First-principles data

w-AlN with 41.7% Sc on the cation sublattice, ordered as complete columns parallel to c, free of stress, Al28Sc20N48 per cell, coherent 180° polarization switching through the hexagonal layered form by DFT-r2SCAN (remark: not checked against measurements) -> polarization reversal barrier 83.8 meV per formula unit, energy of the switched state relative to the initial state, with the dopant sites unchanged -0.1 meV per formula unit
polar orthorhombic HfO2 (space group 29) with a cation-site Sn fraction of 12.5%, fully relaxed at zero stress, one Hf28Sn4O64 special quasirandom structure, uniform switching path that exchanges the polar and spacer layers by DFT-PBEsol (remark: not checked against measurements) -> polarization reversal barrier 50.3 meV per formula unit, energy of the switched state relative to the initial state, with the dopant sites unchanged 0.8 meV per formula unit, spontaneous polarization Ps (half the switched charge along c) 50.7 μC/cm²
Y- and Ta-codoped o-ZrO2 (Pca2₁), Y at 6.25% and Ta at 6.25% of the cation sublattice, (001)-oriented film at 0% biaxial strain, single Zr28Y2Ta2O64 special quasirandom structure, lowest unconstrained polarization-switching path found for 32 formula units by DFT-r2SCAN (remark: not checked against measurements; its saddle is one of uniform reversal) -> polarization reversal barrier 31.1 meV per formula unit
ZrO2:(Al,F) in the polar Pca2₁ phase, 3.12% cation-site Al and 1.56% anion-site F, zero external stress, single Zr31AlO63F SQS cell, concerted ferroelectric switching via tetragonal geometry by r2SCAN+rVV10 (remark: not checked against measurements) -> polarization reversal barrier 37.8 meV per formula unit, energy of the switched state relative to the initial state, with the dopant sites unchanged 10.2 meV per formula unit, spontaneous polarization Ps (half the switched charge along c) 49.2 μC/cm²
polar orthorhombic (Pca21) Hf0.5Zr0.5O2 with Ge on 6.25% of the cation sites, (001) film at -2% biaxial strain, one quasi-random Hf15Zr15Ge2O64 cell, uniform polarization reversal with the polar and spacer layers swapping roles by DFT-r2SCAN (remark: not checked against measurements) -> polarization reversal barrier 40.4 meV per formula unit, energy of the switched state relative to the initial state, with the dopant sites unchanged 0.4 meV per formula unit, spontaneous polarization Ps (half the switched charge along c) 49.9 μC/cm²
Pca2₁ ZrO2 with 18.8% Sb on cation sites, compensated by vacancies on 4.69% of O sites, zero stress, one Zr26Sb6O61 SQS supercell, best unconstrained minimum-energy path found for switching 32 f.u. by DFT-r2SCAN (remark: not checked against measurements) -> polarization reversal barrier 74.1 meV per formula unit
Pca2₁ HfO2 with 3.12% Mg on cation sites, compensated by vacancies on 1.56% of O sites, ε = -2% (biaxial), (111) film, Hf31MgO63 SQS supercell, uniform P reversal, oxygen moving across the cation planes via a Pbcm structure by HSE06 on r2SCAN+rVV10 geometries (remark: not checked against measurements) -> polarization reversal barrier 170.7 meV per formula unit
polar orthorhombic (Pca21) HfO2 with In on 12.5% of the cation sites and Ta on 12.5% of the cation sites, stress-free, one quasi-random Hf24In4Ta4O64 cell, uniform polarization reversal with oxygen crossing the cation planes, through Pbcm by DFT (LDA) (remark: not checked against measurements) -> polarization reversal barrier 152.7 meV per formula unit, energy of the switched state relative to the initial state, with the dopant sites unchanged 1.8 meV per formula unit, spontaneous polarization Ps (half the switched charge along c) 68.1 μC/cm²
Pca2₁ Hf0.5Zr0.5O2 with 3.12% Mg on cation sites, compensated by vacancies on 1.56% of O sites, film orientation (111), biaxial strain 0%, one Zr16Hf15MgO63 SQS, switching path: uniform, via tetragonal by DFT-PBEsol (remark: not checked against measurements) -> polarization reversal barrier 46.4 meV per formula unit, energy of the switched state relative to the initial state, with the dopant sites unchanged 9.5 meV per formula unit, spontaneous polarization Ps (half the switched charge along c) 50.1 μC/cm²
w-Al0.67Sc0.33N:Ga with Ga at 16.7% of cation sites, (0001)-oriented film at +3% biaxial strain, single Al24Sc16Ga8N48 special quasirandom structure, lowest unconstrained polarization-switching path found for 48 formula units by DFT-PBEsol (remark: not checked against measurements) -> polarization reversal barrier 45.0 meV per formula unit
polar orthorhombic Hf0.5Zr0.5O2 (space group 29) with a cation-site Ce fraction of 3.12%, zero pressure, single Zr16Hf15CeO64 SQS realization, uniform (no nucleation or domain walls) switching via Pbcm with through-plane O displacement past the cations by HSE06 on r2SCAN+rVV10 geometries (remark: not checked against measurements) -> polarization reversal barrier 179.3 meV per formula unit
Pca2₁ HfO2 with Zr on 75% of cation sites, the dopants filling neighbouring cation planes one after another along a, shift-across path via Pbcm (O crosses the cation planes), homogeneous reversal, Zr24Hf8O64 cell, zero stress by DFT (LDA) (remark: not checked against measurements) -> polarization reversal barrier 139.4 meV per formula unit, energy of the switched state relative to the initial state, with the dopant sites unchanged 0.0 meV per formula unit, spontaneous polarization Ps (half the switched charge along c) 66.3 μC/cm²
wurtzite GaN doped with Be on 6.25% of cation sites and charge-compensated by vacancies on 2.08% of the N sites, zero stress, one Ga45Be3N47 SQS supercell, best unconstrained minimum-energy path found for switching 48 f.u. by DFT-PBEsol (remark: not checked against measurements) -> polarization reversal barrier 106.1 meV per formula unit
polar orthorhombic (Pca21) Hf0.5Zr0.5O2 with Lu on 12.5% of the cation sites and Nb on 12.5% of the cation sites, stress-free, one quasi-random Hf12Zr12Lu4Nb4O64 cell, lowest unconstrained path found for polarization reversal in 32 formula units by HSE06 on r2SCAN+rVV10 geometries (remark: not checked against measurements) -> polarization reversal barrier 23.6 meV per formula unit
In- and Nb-codoped o-HfO2 (Pca2₁), In at 6.25% and Nb at 6.25% of the cation sublattice, zero pressure, single Hf28In2Nb2O64 SQS realization, uniform (no nucleation or domain walls) switching via Pbcm with through-plane O displacement past the cations by DFT (LDA) (remark: not checked against measurements) -> polarization reversal barrier 156.0 meV per formula unit, energy of the switched state relative to the initial state, with the dopant sites unchanged 1.2 meV per formula unit, spontaneous polarization Ps (half the switched charge along c) 67.4 μC/cm²
polar orthorhombic ZrO2 (space group 29) with a cation-site Ce fraction of 6.25%, (001)-oriented film at -2% biaxial strain, single Zr30Ce2O64 special quasirandom structure, lowest unconstrained polarization-switching path found for 32 formula units by HSE06 on r2SCAN+rVV10 geometries (remark: not checked against measurements) -> polarization reversal barrier 28.8 meV per formula unit
polar orthorhombic Hf0.5Zr0.5O2 (space group 29) with a cation-site Ge fraction of 3.12%, zero stress, one Zr16Hf15GeO64 SQS supercell, best unconstrained minimum-energy path found for switching 32 f.u. by r2SCAN+rVV10 (remark: not checked against measurements) -> polarization reversal barrier 32.5 meV per formula unit
Pca2₁ HfO2 with 3.12% Ba on cation sites, compensated by vacancies on 1.56% of O sites, film orientation (001), biaxial strain -1%, one Hf31BaO63 SQS, switching path: uniform, via tetragonal by DFT-PBEsol (remark: not checked against measurements) -> polarization reversal barrier 87.6 meV per formula unit, energy of the switched state relative to the initial state, with the dopant sites unchanged 50.8 meV per formula unit, spontaneous polarization Ps (half the switched charge along c) 51.1 μC/cm²
polar orthorhombic (Pca21) Hf0.5Zr0.5O2 with Mn on 3.12% of the cation sites and compensating vacancies on 1.56% of the O sites, stress-free, one quasi-random Zr16Hf15MnO63 cell, uniform polarization reversal through the tetragonal structure by DFT-r2SCAN (remark: not checked against measurements) -> polarization reversal barrier 50.2 meV per formula unit, energy of the switched state relative to the initial state, with the dopant sites unchanged 11.4 meV per formula unit, spontaneous polarization Ps (half the switched charge along c) 48.0 μC/cm²
w-GaN:Lu with Lu at 4.17% of cation sites, zero stress, one Ga46Lu2N48 SQS supercell, best unconstrained minimum-energy path found for switching 48 f.u. by r2SCAN+rVV10 (remark: not checked against measurements) -> polarization reversal barrier 114.9 meV per formula unit
ferroelectric Pca21-phase HfO2 with uncompensated V_O (1.56% of O sites), (001) film at +2% biaxial strain, Hf32O63 cell, uniform polarization reversal with oxygen crossing the cation planes, through Pbcm by r2SCAN+rVV10 (remark: not checked against measurements) -> polarization reversal barrier 156.8 meV per formula unit, energy of the switched state relative to the initial state, with the dopant sites unchanged -0.1 meV per formula unit, spontaneous polarization Ps (half the switched charge along c) 69.7 μC/cm²
w-GaN:Sc with Sc at 41.7% of cation sites, (0001) epitaxial film, biaxial strain of +3%, alloy modelled by one Ga28Sc20N48 SQS, spatially uniform P reversal passing through hexagonal BN-like layers by DFT (LDA) (remark: not checked against measurements) -> polarization reversal barrier 100.3 meV per formula unit, energy of the switched state relative to the initial state, with the dopant sites unchanged -1.5 meV per formula unit
Lu- and Ta-codoped o-ZrO2 (Pca2₁), Lu at 6.25% and Ta at 6.25% of the cation sublattice, zero external stress, single Zr28Lu2Ta2O64 SQS cell, concerted ferroelectric switching via tetragonal geometry by DFT (LDA) (remark: not checked against measurements; probably an upper bound) -> polarization reversal barrier 37.5 meV per formula unit
Pca2₁ HfO2 with 6.25% Sc on cation sites, compensated by vacancies on 1.56% of O sites, zero pressure, single Hf30Sc2O63 SQS realization, uniform (no nucleation or domain walls) switching via Pbcm with through-plane O displacement past the cations by DFT-r2SCAN (remark: not checked against measurements) -> polarization reversal barrier 177.5 meV per formula unit, energy of the switched state relative to the initial state, with the dopant sites unchanged 1.8 meV per formula unit, spontaneous polarization Ps (half the switched charge along c) 68.5 μC/cm²
orthorhombic Pca2₁ HfO2, (001) film, biaxial strain ε = +1%, uniform switching, spacer layer becoming polar and polar layer becoming spacer by DFT (LDA) (remark: not checked against measurements) -> polarization reversal barrier 84.5 meV per formula unit, spontaneous polarization Ps (half the switched charge along c) 53.9 μC/cm²
polar orthorhombic (Pca21) ZrO2 with Sc on 6.25% of the cation sites and compensating vacancies on 1.56% of the O sites, (111) film at +2% biaxial strain, one quasi-random Zr30Sc2O63 cell, lowest unconstrained path found for polarization reversal in 32 formula units by r2SCAN+rVV10 (remark: not checked against measurements) -> polarization reversal barrier 13.4 meV per formula unit
polar orthorhombic Hf0.5Zr0.5O2 (space group 29) with a cation-site Sn fraction of 18.8%, zero stress, one Hf13Zr13Sn6O64 SQS supercell, best unconstrained minimum-energy path found for switching 32 f.u. by DFT-r2SCAN (remark: not checked against measurements; the saddle is unconfirmed) -> polarization reversal barrier 7.4 meV per formula unit
w-GaN:Y with Y at 16.7% of cation sites, (0001) epitaxial film, biaxial strain of 0%, alloy modelled by one Ga40Y8N48 SQS, spatially uniform P reversal passing through hexagonal BN-like layers by DFT (LDA) (remark: not checked against measurements) -> polarization reversal barrier 442.2 meV per formula unit, energy of the switched state relative to the initial state, with the dopant sites unchanged 2.8 meV per formula unit
wurtzite Al0.75Sc0.25N doped with Hf (6.25% of cation sites), charge-compensated by cation vacancies (2.08% of cation sites), zero stress, one Al32Sc12Hf3N48 SQS supercell, best unconstrained minimum-energy path found for switching 48 f.u. by HSE06 on r2SCAN+rVV10 geometries (remark: not checked against measurements) -> polarization reversal barrier 50.1 meV per formula unit
wurtzite AlN with Ga on 66.7% of the cation sites, stress-free, one quasi-random Ga32Al16N48 cell, lowest unconstrained path found for polarization reversal in 48 formula units by r2SCAN+rVV10 (remark: not checked against measurements) -> polarization reversal barrier 112.9 meV per formula unit
ferroelectric Pca21-phase HfO2 with uncompensated V_O (3.12% of O sites), (001) film at 0% biaxial strain, Hf32O62 cell, uniform polarization reversal with the polar and spacer layers swapping roles by HSE06 on r2SCAN+rVV10 geometries (remark: not checked against measurements) -> polarization reversal barrier 77.5 meV per formula unit
wurtzite AlN with Sc on 33.3% of the cation sites, stress-free, one quasi-random Al32Sc16N48 cell, lowest unconstrained path found for polarization reversal in 48 formula units by DFT-PBEsol (remark: not checked against measurements) -> polarization reversal barrier 56.9 meV per formula unit